First-principles data

trigonal Hf₂Ni₄GaAl (No. 164) was studied in r2SCAN, where its mean Bader basin volume (Hf) equals 13.4 Å³, its mean Bader basin volume (Ni) equals 16.2 Å³, its mean Bader basin volume (Ga) equals 14.2 Å³ and its mean Bader basin volume (Al) equals 7.4 Å³.